1. polar orthorhombic (Pca21) Hf0.5Zr0.5O2 with Gd on 6.25% of the cation sites and compensating vacancies on 1.56% of the O sites, (111) film at -2% biaxial strain, one quasi-random Hf15Zr15Gd2O63 cell, uniform polarization reversal through the tetragonal structure: DFT (LDA) (remark: the same calculation in r2SCAN+rVV10 missed its lab check; real films switch at far lower fields) intrinsic E<sub>c</sub> from the steepest slope of the path (forward) 7.8 MV/cm, ideal coercive field from the steepest point of the switching energy profile, backward 6.2 MV/cm
2. Pca2_1 Hf<sub>0.5</sub>Zr<sub>0.5</sub>O<sub>2</sub>:Nb with 12.5% Nb and 3.12% charge-compensating vacancies, both on the cation sublattice, stress-free, one SQS (Zr<sub>14</sub>Hf<sub>13</sub>Nb<sub>4</sub>O<sub>64</sub>), homogeneous switching, polar layers become spacers and spacers become polar: r²SCAN+rVV10 (remark: this method missed its lab check; real films switch at far lower fields) intrinsic E<sub>c</sub> from the steepest slope of the path (forward) 11.1 MV/cm, ideal coercive field from the steepest point of the switching energy profile, backward 9.3 MV/cm
3. polar orthorhombic (Pca21) HfO<sub>2</sub> with Al on 12.5% of the cation sites and compensating vacancies on 3.12% of the O sites, with the dopants filling adjacent cation planes in turn, normal to the polar phase's b axis, uniform switching with interconversion of polar and spacer layers, Hf<sub>28</sub>Al<sub>4</sub>O<sub>62</sub> supercell, no external stress: DFT-r2SCAN (remark: the same calculation in r2SCAN+rVV10 missed its lab check; includes an atom's hop to another site; another path to the same state is lower; real films switch at far lower fields) intrinsic E<sub>c</sub> from the steepest slope of the path (forward) 10.9 MV/cm, ideal coercive field from the steepest point of the switching energy profile, backward 11.1 MV/cm
4. polar orthorhombic (Pca21) ZrO<sub>2</sub> with La on 6.25% of the cation sites and compensating vacancies on 1.56% of the O sites, with the dopants filling adjacent cation planes in turn, normal to the polar phase's b axis, stress-free conditions, Zr<sub>30</sub>La<sub>2</sub>O<sub>63</sub> computational cell, concerted polarization reversal of the whole cell via the tetragonal state: DFT-PBEsol (remark: the same calculation in r2SCAN+rVV10 missed its lab check; real films switch at far lower fields) intrinsic E<sub>c</sub> from the steepest slope of the path (forward) 15.0 MV/cm, ideal coercive field from the steepest point of the switching energy profile, backward 10.4 MV/cm
5. polar Pca2₁ phase of HfO<sub>2</sub> with 3.12 cat.% Mn and compensating vacancies on 1.56% of O sites, stress-free, one SQS (Hf<sub>31</sub>MnO<sub>63</sub>), homogeneous switching, polar layers become spacers and spacers become polar: DFT-PBEsol (remark: the same calculation in r2SCAN+rVV10 missed its lab check; another path to the same state is lower; real films switch at far lower fields) intrinsic E<sub>c</sub> from the steepest slope of the path (forward) 17.3 MV/cm, ideal coercive field from the steepest point of the switching energy profile, backward 15.4 MV/cm
6. polar orthorhombic (Pca21) HfO2 with Mg on 3.12% of the cation sites and compensating vacancies on 1.56% of the O sites, (111) film at -2% biaxial strain, one quasi-random Hf31MgO63 cell, uniform polarization reversal with oxygen crossing the cation planes, through Pbcm: DFT-r2SCAN (remark: the same calculation in r2SCAN+rVV10 missed its lab check; real films switch at far lower fields) intrinsic E<sub>c</sub> from the steepest slope of the path (forward) 17.3 MV/cm, ideal coercive field from the steepest point of the switching energy profile, backward 18.1 MV/cm
7. polar orthorhombic (Pca21) ZrO2 with Sr on 3.12% of the cation sites and compensating vacancies on 1.56% of the O sites, (001) film at -3% biaxial strain, one quasi-random Zr31SrO63 cell, uniform polarization reversal with oxygen crossing the cation planes, through Pbcm: DFT-PBEsol (remark: the same calculation in r2SCAN+rVV10 missed its lab check; real films switch at far lower fields) intrinsic E<sub>c</sub> from the steepest slope of the path (forward) 15.3 MV/cm, ideal coercive field from the steepest point of the switching energy profile, backward 17.8 MV/cm
8. polar Pca2₁ phase of Hf<sub>0.5</sub>Zr<sub>0.5</sub>O<sub>2</sub> with 6.25 cat.% Ga and compensating vacancies on 1.56% of O sites, (001) film with ε<sub>xx</sub> = ε<sub>yy</sub> = 0% in the film plane, one Hf<sub>15</sub>Zr<sub>15</sub>Ga<sub>2</sub>O<sub>63</sub> SQS supercell, homogeneous reversal via space group Pbcm, O atoms traversing the cation planes: r²SCAN+rVV10 (remark: this method missed its lab check; real films switch at far lower fields) intrinsic E<sub>c</sub> from the steepest slope of the path (forward) 16.5 MV/cm, ideal coercive field from the steepest point of the switching energy profile, backward 14.5 MV/cm
9. Pca2_1 Hf<sub>0.5</sub>Zr<sub>0.5</sub>O<sub>2</sub>:Ge with 6.25% Ge on the cation sublattice and 1.56% uncompensated O vacancies on the O sublattice, stress-free, one SQS (Hf<sub>15</sub>Zr<sub>15</sub>Ge<sub>2</sub>O<sub>63</sub>), homogeneous switching, polar layers become spacers and spacers become polar: DFT-PBEsol (remark: the same calculation in r2SCAN+rVV10 missed its lab check; another path to the same state is lower; real films switch at far lower fields) intrinsic E<sub>c</sub> from the steepest slope of the path (forward) 13.8 MV/cm, ideal coercive field from the steepest point of the switching energy profile, backward 14.4 MV/cm
10. polar orthorhombic (Pca21) ZrO2, (001) film at -2% biaxial strain, uniform polarization reversal through the tetragonal structure: DFT (LDA) (remark: the same calculation in r2SCAN+rVV10 missed its lab check; real films switch at far lower fields) intrinsic E<sub>c</sub> from the steepest slope of the path (forward) 11.1 MV/cm, ideal coercive field from the steepest point of the switching energy profile, backward 11.1 MV/cm
11. polar orthorhombic (Pca21) Hf0.5Zr0.5O2 with Sc on 6.25% of the cation sites and compensating vacancies on 1.56% of the O sites, (111) film at +3% biaxial strain, one quasi-random Hf15Zr15Sc2O63 cell, uniform polarization reversal through the tetragonal structure: DFT-PBEsol (remark: the same calculation in r2SCAN+rVV10 missed its lab check; real films switch at far lower fields) intrinsic E<sub>c</sub> from the steepest slope of the path (forward) 4.6 MV/cm, ideal coercive field from the steepest point of the switching energy profile, backward 4.5 MV/cm
12. polar o-Hf<sub>0.5</sub>Zr<sub>0.5</sub>O<sub>2</sub> with 3.12% of the cations replaced by Ti, stress-free, one SQS (Zr<sub>16</sub>Hf<sub>15</sub>TiO<sub>64</sub>), homogeneous switching, polar layers become spacers and spacers become polar: DFT-PBEsol (remark: the same calculation in r2SCAN+rVV10 missed its lab check; another path to the same state is lower; real films switch at far lower fields) intrinsic E<sub>c</sub> from the steepest slope of the path (forward) 15.6 MV/cm, ideal coercive field from the steepest point of the switching energy profile, backward 15.4 MV/cm